Calculated properties

According to HSE06 hybrid DFT, Cs$_4$Hg$_4$K$_3$RbTe$_4$ (space group No. 16) has a mean distance from K to its 8 nearest neighbours of 3.748 Å.